Calculated properties

amorphous InGaZnO_x (In/Ga/Zn molar ratio 3/2/1), In atom (bonded to 6 O; 3.40 Å from the defect) at an O vacancy holding one H (charge -1; as H on metal; the missing O was bonded to 2 In and 2 Ga; nearest metals Ga at 1.6 Å, Ga at 1.7 Å, In at 2.5 Å, In at 2.9 Å and In at 3.5 Å) by r2SCAN meta-GGA (remark: not checked against measurements; a learned potential made the glass; metals trap two of the electrons, and in HSE06 such forms are almost never as stable as charge +1; includes a lasting rearrangement of the glass; without the cell's charged background, about 0.2 eV higher per unit of positive charge; with the core hole its sign may differ) => initial-state In 1s binding-energy shift (relative to its element's mean in the defect-free film) -0.35 eV, initial-state In 1s binding-energy shift (relative to the same atom without the defect) 0.02 eV
gas-phase oxygen transfer Cu(hfac) + N2O → CuO(hfac) + N2, hfac: hexafluoroacetylacetonate by r2SCAN-D4 on a saddle from the learned potential OrbMol-v2 (remark: not checked against measurements; DFT didn't confirm this saddle; a far lower saddle may exist) => transition-state electronic energy relative to the separated reactants (triplet path, step 1 of 2) 95.8 kJ/mol
Mg monomer on monolayer MoTe2 by r2SCAN+rVV10 (remark: this method missed its lab check on barriers) => hopping diffusion barrier in the easiest direction 0.075 eV
the reactant complex of the gas-phase protolysis WO2Cl2 + H2O2 → WO2(OOH)Cl + HCl, singlet by ωB97X-D3(BJ) => W-Cl distance (bond that the reaction breaks) 2.28 Å, W-Cl Mayer bond order (bond that the reaction breaks) 1.02, H-O distance (bond that the reaction breaks) 0.97 Å, H-O Mayer bond order (bond that the reaction breaks) 0.95, W-O distance (bond that the reaction forms) 2.50 Å, W-O Mayer bond order (bond that the reaction forms) 0.23